Computed values

According to r²SCAN, Ga3CuNi2 (P-3m1) (in the Ni2CuAl3 lattice) has a lowest q = 0 optical phonon frequency ν_opt (minus sign if imaginary) of 96.43 cm⁻¹. According to r²SCAN, Al2RbKTe4 (P2/m) has an E_f of -0.9 eV per atom. According to r²SCAN, Sn4Cu2Fe (I4/mmm) has a density ρ of 8.355 g/cc, an average nearest-neighbor distance of 2.747 Å, a cell length a of 4.597 Å, a c of 12.37 Å and an avg. NN distance at the Sn site (11 neighbors) of 2.968 Å. According to r²SCAN, K2ZnMgF6 (Fm-3m) (in the MgZnTl2F6 lattice) (remark: without LO-TO splitting) has a highest optical phonon frequency at Γ of 476 cm⁻¹. At the PBEsol level, CoCd2MgO4 (R3m) (remark: not the ground state) shows an E_f of -1.3 eV per atom. According to rev-vdW-DF2, Sn2Au (Pnnm) has a density of states within about 0.2 eV of the Fermi energy of 0.322 states/eV per atom. According to TM, Pt2MgBaSi (I-4m2) has an E_f of -0.7 eV per atom. According to r2SCAN+D3(BJ), AuNaBaF6 (C2) has a V/N of 17 Å^3/atom. At the HSE06 level, MoTiSi2 (Pmm2) shows a density of states within about 0.2 eV of the Fermi energy of 0.330 states/eV per atom and an average Fermi velocity of 6.909 10⁵ m/s. According to SevenNet-0 (machine-learned potential), Ru3VB (Pm-3m) has a V/N of 13 Å^3/atom. According to HSE06, Zn3CuRh2 (Cmmm) has a calculated bandgap of 0.0 eV. According to mBEEF, Hg4STe3 (C2/m) (remark: doubtful: it includes the strain energy of another functional's geometry) has an E_f of 0.0 eV per atom. According to LDA, wurtzite AlSb (P63mc) (-2.25% biaxial strain in the (0001) plane, other dimensions held) has a total energy per atom referenced to zero strain of 13.34 meV/atom and a mean in-plane stress (negative in compression) of -3.466 GPa. At the r2SCAN+SOC level, Sn2PbSi (P-6m2) (-3% uniaxial strain along [0001]) shows a total energy per atom referenced to zero strain of 7.512 meV/atom and a longitudinal stress in uniaxial tension (+) or compression (−) of -2.639 GPa. At the LDA level, HfO2 (Pca21) (+2% biaxial strain in the (100) plane) shows a calculated bandgap of 4.2 eV. As measured, unstrained HfO2 (phase not stated) has a band gap of 5.9 eV. According to SCAN+rVV10, CuNi6Ta (P-6m2) has an E_f of -0.1 eV per atom. At the PBEsol level, CsLiSe (P4/nmm) shows a total (electronic + ionic) dielectric constant of 9. According to r²SCAN, SnZr2Pb3O9 (P3m1) has a hole effective mass (harmonic mean over directions) of 0.961 m_0. According to PBEsol, Al4ScY (F-43m) has an intrinsic resistivity at 300 K of 26 μΩ-cm. According to TM, SnIn4 (C2/m) has a density of states within about 0.2 eV of the Fermi energy of 0.438 states/eV per atom. According to r²SCAN, alpha-ZnP2 ((001) biaxial strain, ε = +1%) has an out-of-plane strain normal to (001) of -0.723 %. According to r2SCAN-L, Mg6Se5O (P31m) (remark: doubtful) has a hole effective mass (harmonic mean over directions) of 0.695 m_0. According to PBEsol, Ag2CdSnSe2Te2 (Fmm2) (remark: without LO-TO splitting) has a highest optical phonon frequency at Γ of 201 cm⁻¹. According to r2SCAN+rVV10, Sn2ZrS6 (R-3) has a calculated bandgap of 0.8 eV. According to r²SCAN, SnCsFBr2 (P2_1/m) has a calculated lowest direct bandgap of 3.196 eV. According to LDA (VWN), InLa2BaN (P4/mmm) has a density of states within about 0.2 eV of the Fermi energy of 0.797 states/eV per atom. At the HSE06 level, RhTi3Hf2 (R-3m) shows a density of states within about 0.2 eV of the Fermi energy of 1.098 states/eV per atom. According to PET-OMat-S (machine-learned potential), AgLaCdCa (P4mm) has a lowest q = 0 optical phonon frequency ν_opt (minus sign if imaginary) of 70.60 cm⁻¹. According to r2SCAN0, AlGa5As6 (C222) has a calculated lowest direct bandgap of 2.557 eV. According to r2SCAN+D3(BJ), AlGa4N2As3 (R3m) ((0001) biaxial strain, ε = +0.5%) has a calculated bandgap of 0.0 eV. According to r²SCAN, cubic perovskite MgCsCl3 (remark: without LO-TO splitting) has a highest optical phonon frequency at Γ of 233 cm⁻¹. At the optPBE-vdW level, CuAg (R-3m) (in the PtCu lattice) shows a bulk resistivity × MFP, basal plane of 7.510 10⁻¹⁶ Ω m² and an out-of-plane (c-axis) ρλ product of 7.840 10⁻¹⁶ Ω m².